Simulation summary

## α-cristobalite SiO2(101) with 4.9 single silanols per nm², band of the bend of OH bonded to Hf and Si (mixed with the Si-O stretch of OH bonded to Si; bend of OH bonded to Si; 2 modes per cell) at the reacting site before the step Hf-O-H* + Hf(NMe2)4 → Hf-O-Hf(NMe2)3* + HNMe2 (earlier: HfCl4 binds at O-H and loses Cl as HCl, then H2O replaces the grafted group's Cl with OH, releasing HCl (three times)), 1.6 nm² cell
r2SCAN+rVV10 results
remark: not checked against measurements
absolute IR intensity A per cell (E-field perpendicular to the surface): 16 km/mol